Simulation summary

| Formula | System | Functional | Remark | E_seg^FS, substitutional solute from bulk NiSi to the NiSi fracture surface (negative = bound) [eV] |
|---|---|---|---|---|
| Ni-site P substitution at the coincidence interface joining Pnma NiSi(010) to Ta-terminated WC-type TaN(0001) | one impurity atom per 1.42 nm², near-coincidence match of 5:19 surface cells, in-plane rotation 7.4°, misfit accommodated by straining TaN 3.5% and -3% | DFT-r2SCAN | not checked against measurements; an idealized interface, with no sites tried inside the TaN; the host has moments that may be an artifact; the conductor would break within itself first | -4.20 |